Formula  Symmetry  System  Functional  Remark  Surface energy [J/m²]
Gd3ZnO  Pm-3m  (110) surface  r2SCAN meta-GGA  -  1.07
Cu2In3Sn  Fmm2, No. 42  (110) face  DFT (PBEsol)  -  0.69
Ba7Bi8O24  R32, No. 155  (10-11) face  r2SCAN+rVV10  -  0.78
CdGeRb2Te6Zn2  C2/c, No. 15  (11-1) face  r2SCAN meta-GGA  may be polar  0.28
Se2Si  I-42d, No. 122  (101) face  r2SCAN+rVV10  -  0.72
AsBa2H2PSr2  P21, No. 4  (101) face  r2SCAN+rVV10  -  0.69
InO  Pbca, No. 61  (021) face  r2SCAN meta-GGA  -  0.93
zinc-blende CuI  -  (110) face  r2SCAN meta-GGA  -  0.14